First-principles data

1. monoclinic hafnium(IV) oxide, Rh_{Hf} center, charge +2, spin 3/2, about C1 symmetry, nucleus: O with 1 Rh at 2.13 Å and 3 Hf at 2.20 to 2.45 Å, 2.13 Å from the atom with the most spin: HSE06 (remark: a lower, rearranged state exists) N_p↑ − N_p↓ in the atom's PAW sphere 0.055 electrons
2. wurtzite gallium mononitride (#186), F_{i}–Fe_{Ga} pair, charge -1, spin 5/2, about Cs symmetry, nucleus: N with 3 Ga at 1.88 to 1.96 Å and 1 Fe at 2.06 Å, 2.06 Å from the atom with the most spin: HSE06 N_p↑ − N_p↓ in the atom's PAW sphere 0.099 electrons
3. monoclinic ZrO2 (P21/c), N on O's site next to Ta on Zr's site, charge +1, spin 1/2, on the O site with 3 Zr at a mean 2.09 Å, about C1 symmetry, nucleus: O with 3 Zr at 2.03 to 2.18 Å, 2.81 Å from the atom with the most spin: HSE06 (remark: this charge is never the stable one) N_p↑ − N_p↓ in the atom's PAW sphere 0.024 electrons
4. hafnium zirconate (HfZrO4) (#7), Sb_{Hf} center, polar orthorhombic phase, Hf and Zr in alternate (001) planes, charge 0, spin 1/2, about C1 symmetry, nucleus: O with 2 Zr at 2.11 to 2.23 Å, 1 Hf at 2.19 Å and 1 Sb at 2.33 Å, 2.33 Å from the atom with the most spin: HSE06 (remark: this charge is never the stable one) N_p↑ − N_p↓ in the atom's PAW sphere 0.072 electrons